At the HSE level, Mg2Sc3AlS8 (space group R-3m) shows a calculated smallest direct band-gap energy E_g,dir of 2.56 eV.